With rev-vdW-DF2, we obtain for CCHCHCHC(ads) → CCHCHCC(ads) + H(ads) on Al-terminated D023-ZrAl3(110) a d(C–H) at the transition state for the bond being cleaved of 1.52 Å, an abs(ν_imag) at the TS, rigid slab of 762 1/cm, a net Bader charge of the adsorbate at the transition state of -3.95 e and a ΔE_ZPE‡ for the forward reaction of -0.18 eV.
Calculations on the reaction Ir(CH2CHCHCH2)(Cp)* → Ir(cyclo[CCHCHCHCH])(CH2CHCHCH2)* + H* on Ir(111) precovered with 7.4 O per nm² (supercell area of 1.61 nm²) with rev-vdW-DF2 yield a d(C–H) at the transition state for the bond being cleaved of 1.65 Å, an abs(ν_imag) at the TS, rigid slab of 789 1/cm, a net Bader charge of the adsorbate at the transition state of 0.38 e and a ΔE_ZPE‡ for the forward reaction of -0.15 eV.
Calculations on the decomposition of surface-bound CH3CH2OH to surface-bound CH2CH2OH and H on Ru(0001) with 9.8 coadsorbed CO per nm² (supercell area of 1.02 nm²) with rev-vdW-DF2 yield a d(C–H) at the transition state for the bond being cleaved of 1.50 Å, an abs(ν_imag) at the TS, rigid slab of 855 1/cm, a net Bader charge of the adsorbate at the transition state of 0.09 e and a ΔE_ZPE‡ for the forward reaction of -0.17 eV.
Calculations on the reaction CH2CCH2* + O* → CH2CCH* + OH* on Pt(111) with rev-vdW-DF2 yield a d(C–H) at the transition state for the bond being cleaved of 1.40 Å, a TS H···O distance (bond formation) of 1.20 Å, an abs(ν_imag) at the TS, rigid slab of 1265 1/cm, a net Bader charge of the adsorbate at the transition state of -0.58 e and a ΔE_ZPE‡ for the forward reaction of -0.15 eV.